DFT results

| Compound | Space group | Functional | States at the Fermi level [per eV per atom] |
|---|---|---|---|
| rhombohedral Ba-Sn-Bi compound BaSn2Bi2 | R-3m | r2SCAN+rVV10 | 0.026 |
| rhombohedral strontium gold antimonide Sr4AuSb2 | R-3m | r2SCAN+rVV10 | 0.40 |
| Ta2IrTe6 | C2/m | r2SCAN+rVV10 | 0.44 |
| InSnSe | I4/mmm | r2SCAN+rVV10 | 0.30 |
| orthorhombic Nb-W-Pd compound Nb14WPd | Cmmm | DFT-r2SCAN | 0.94 |
| monoclinic potassium niobium iodide K2NbI8 | C2/m | r2SCAN+rVV10 | 0.19 |
| hexagonal Zr5Si3N | P63/mcm | DFT-r2SCAN | 0.36 |
| tetragonal calcium copper gold phosphide CaCuAuP | P4/nmm | DFT-r2SCAN | 0.35 |
| tetragonal Mg-Au-Zn compound Mg5AuZn4 | P4/mmm | DFT-r2SCAN | 0.29 |
| Y6Ir5Al7 | P63/mcm | DFT-r2SCAN | 0.46 |
| orthorhombic Rh-Pd-Pt compound RhPdPt | Pmmn | DFT-r2SCAN | 1.57 |
| hexagonal cesium carbide CsC6 | P63/mmc | DFT-r2SCAN | 0.22 |
| hexagonal Sc-V-Co compound Sc2VCo3 | P63/mmc | DFT-r2SCAN | 0.80 |
| hexagonal dihafnium silicide | P63/mmc | DFT-r2SCAN | 0.26 |
| rhombohedral BaMn3(BO3)4 | R32 | r2SCAN+U | 0.14 |
| LaTiRh | P4/nmm | DFT-r2SCAN | 1.10 |
| monoclinic AgTeSe3 | C2/m | r2SCAN+rVV10 | 0.064 |
| CaAgGa6 | P4/mmm | DFT-r2SCAN | 0.26 |
| 1T'-tantalum(IV) telluride | - | r2SCAN+rVV10 | 0.34 |
| cubic Na-Mg-In compound Na2MgIn | F-43m | DFT-r2SCAN | 0.40 |
| orthorhombic strontium gold germanide Sr3Au3Ge2 | Cmcm | DFT-r2SCAN | 0.27 |
| monoclinic cerium yttrium thorium sulfide Ce3Y2ThS6 | C2/m | DFT-r2SCAN | 0.68 |
| hexagonal Zr-Fe-Ga compound Zr2Fe3Ga | P63/mmc | DFT-r2SCAN | 0.80 |
| orthorhombic V-Cr-Mn compound VCr14Mn | Cmmm | DFT-r2SCAN | 0.17 |